HSE06 on r²SCAN+rVV10 geometries predicts that a t-ZrO2 (001) slab in vacuum (P42/nmc, 6 cation layers) (4 adsorbed H2O per face per 26 Å² surface unit cell, indices based on a 3.6 × 3.6 × 5.2 Å unit cell) (remark: not checked against measurements; it may have no barrier to the lower form; some molecules are loosely bound and turn easily; sensitive to the arrangement of H; only metastable) has a magnitude of the difference between its faces' vacuum levels of 0.02 eV and a change in ionisation energy from the bare film (from the bulk band edge, mean of both faces) of -0.60 eV. HSE06 on r²SCAN+rVV10 geometries gives a free-standing (100) slab of monoclinic (P21/c) HfO2 with 6 cation layers (2 HCl(ads) per side per cell, cell area 27 Å²) (remark: not checked against measurements; sensitive to the arrangement of H) a magnitude of the difference between its faces' vacuum levels of 0.00 eV and a change in ionisation energy from the bare film (from the bulk band edge, mean of both faces) of 0.70 eV. r²SCAN+rVV10 gives a t-Hf0.5Zr0.5O2 (101) slab in vacuum (P42/nmc, 5 cation layers) (3.6 x 3.6 x 5.2 Å reference cell for hkl, interleaved Hf and Zr planes, top and bottom surfaces each with 1 H2O adsorbed per 45 Å² cell) (remark: not checked against measurements; sensitive to the arrangement of H) a magnitude of the difference between its faces' vacuum levels of 0.04 eV and a change in ionisation energy from the bare film (from the bulk band edge, mean of both faces) of -0.41 eV.